Simulation summary

With r²SCAN, we obtain for Mn$_{2}$Co$_{2}$Al$_{7}$ (space group No. 12) ((001) in-plane biaxial strain of -1%) a lattice parameter a of 6.158 Å, a b-axis lattice constant of 7.632 Å, a cell length c of 6.459 Å, a crystallographic density D$_{x}$ of 4.693 g cm⁻³, a nearest-neighbor distance averaged over all atoms of 2.425 Å and a distance from aluminum to the closest atom in its first coordination shell of 2.383 Å. Calculations on Ca$_{6}$Y$_{2}$O (space group No. 225) with HSE yield a ΔH$_{f}$ of -0.43 eV per atom. With GLLB-SC, we obtain for Ca$_{2}$GeS$_{4}$ (space group No. 11) a harmonic mean of the directional hole effective masses of 0.761 mₑ. Calculations on ordered Hf$_{0.25}$Zr$_{0.75}$N (space group No. 12) (uniaxially strained by -1.5% along [100]) with GGA-PBEsol yield an atomic volume of 11.6 Å3/atom. With r²SCAN, we obtain for Cu$_{4}$CoAl$_{5}$ (space group No. 123) a ΔH$_{f}$ of -0.29 eV per atom. Calculations on CdSrPBr (space group No. 160) with PET-OMat-S (machine-learned potential) yield a lowest ω$_{opt}$(Γ) (< 0 if imaginary) of 73.67 1/cm. With r2SCAN+rVV10+SOC, we obtain for Pb$_{5}$H$_{10}$N$_{2}$Te$_{2}$ (space group No. 15) (at p = 6 GPa) a calculated VBM–CBM gap of 0.64 eV. Calculations on Sr$_{2}$RuAlSe$_{6}$ (space group No. 225) with HSE12s yield a calculated VBM–CBM gap of 0.00 eV. With GGA-PBEsol, we obtain for Rh$_{2}$CoGe (space group No. 139) (in the Rh$_{2}$CoPb lattice) a net magnetization of 0.60 μB per atom. Calculations on ZrSi$_{5}$CGe$_{5}$ (space group No. 156) with GGA-PBEsol yield an electronic density of states near the Fermi level (within about 0.4 eV) of 0.488 states/eV per atom. With r2SCAN-L, we obtain for Pb$_{7}$SnSe$_{8}$ (space group No. 225) ((001) in-plane biaxial strain of +0.5%) an energy difference ΔE with respect to the unstrained lattice of 0.561 meV/atom and an avg. in-plane stress (+ = tension) of 0.647 GPa. With r2SCAN+rVV10, we obtain for Zn$_{2}$Hg$_{2}$SSe$_{3}$ (space group No. 156) ((0001) biaxial strain, ε$_{∥}$ = +2.4%, ε$_{⊥}$ = 0) a calculated E$_{g}$^dir of 0.180 eV. Calculations on CsNa$_{2}$AsSe$_{4}$ (space group No. 121) with GGA-PBEsol yield a calculated VBM–CBM gap of 1.19 eV. Calculations on LaTaN2O (space group Fmmm) (+3% uniaxial strain along [100]) with GGA-PBEsol yield a harmonic mean of the directional hole effective masses of 0.303 mₑ, an energy difference ΔE with respect to the unstrained lattice of 11.46 meV/atom and an axial stress under uniaxial loading (tensile positive) of 9.344 GPa. With PET-MAD-S 1.6 (machine-learned potential), we obtain for HfAuZn$_{4}$ (space group No. 216) (remark: without LO-TO splitting) a highest Γ-point phonon frequency of 293 1/cm. With HSE12s, we obtain for a sheet of GeBi2Se4 a calculated VBM–CBM gap of 0.35 eV. Calculations on Mg$_{2}$Cd$_{3}$Hg$_{3}$Se$_{2}$Te$_{6}$ (space group No. 1) with MACE-MPA-0 (machine-learned potential) yield an atomic volume of 34.8 Å3/atom. With r²SCAN, we obtain for KRuO$_{3}$ (space group No. 221) a VRH Poisson's ratio of 0.264, an isotropic aggregate V$_{P}$ of 7.899 km/s, a speed of sound (shear waves, polycrystal) of 4.470 km/s and a Debye temperature from elastic constants of 654.1 K. With GGA-PBEsol, we obtain for Rh4NiCu5 (space group P3m1) (+1% biaxial strain in the (0001) plane, other dimensions held) (remark: doubtful) a net magnetization of 0.10 μB per atom. With HSE03, we obtain for C$_{10}$Cl$_{4}$N$_{4}$S$_{4}$ (space group No. 14) a calculated VBM–CBM gap of 2.23 eV. With M11, we obtain for Pb2Cd3SnTe6 (space group P3m1) (remark: doubtful: the step to a band edge, which was taken from another method's bands, may not hold here) a calculated VBM–CBM gap of 3.20 eV. With HSE, we obtain for C11b Cr$_{2}$Al (uniaxially strained by +1% along [001]) an electronic density of states near the Fermi level (within about 0.2 eV) of 0.452 states/eV per atom and a Fermi velocity averaged over the Fermi surface of 5.051 10⁵ m/s. Calculations on TiVN$_{2}$ (space group No. 166) ((0001) in-plane biaxial strain of -0.75%) with GGA-PBEsol yield an atomic volume of 8.8 Å3/atom. With SCAN, we obtain for HfCr$_{2}$In (space group No. 123) (remark: not the ground state) a calculated VBM–CBM gap of 0.00 eV. With vdW-DF-C09, we obtain for Ba2Sr2SiGe (space group P-4m2) an elastic modulus C$_{33}$ of 59.15 GPa, an elastic modulus C$_{44}$ of 6.36 GPa, a VRH Poisson's ratio of 0.325, an isotropic aggregate V$_{P}$ of 3.296 km/s, a speed of sound (shear waves, polycrystal) of 1.679 km/s and a Debye temperature from elastic constants of 165.8 K. Calculations on Au$_{7}$Ni (space group No. 139) with LDA (remark: doubtful: it includes the strain energy of another functional's geometry) yield a ΔH$_{f}$ of 0.05 eV per atom. Calculations on Ti$_{7}$Fe$_{4}$Co$_{2}$ (space group No. 12) (at p = 3 GPa) with GGA-PBEsol yield an electronic density of states near the Fermi level (within about 0.4 eV) of 1.213 states/eV per atom, a near-E$_{F}$ spin polarization of -11.95 % and a highest spin moment of any atom of 0.962 μ_B. Calculations on CoPd$_{4}$ (space group No. 87) (FM) with GGA-PBEsol yield a calculated VBM–CBM gap of 0.00 eV. With RPA@r2SCAN, we obtain for CuSn$_{2}$ (space group No. 225) a ΔH$_{f}$ of 0.04 eV per atom. Calculations on BaLa$_{2}$O$_{4}$ (space group No. 63) (uniaxially strained by +0.75% along [100]) with PET-MAD-S 1.6 (machine-learned potential) yield an atomic volume of 18.4 Å3/atom. With HSE, we obtain for Ca$_{2}$Sc$_{3}$Se$_{6}$ (space group No. 12) an electronic density of states near the Fermi level (within about 0.4 eV) of 0.282 states/eV per atom. Calculations on Ti$_{2}$GaN (space group No. 194) (uniaxially strained by +1.6% along [1$\bar{1}$00]) with r²SCAN yield an electronic density of states near the Fermi level (within about 0.2 eV) of 0.412 states/eV per atom, an energy difference ΔE with respect to the unstrained lattice of 2.827 meV/atom and an axial stress under uniaxial loading (tensile positive) of 4.327 GPa.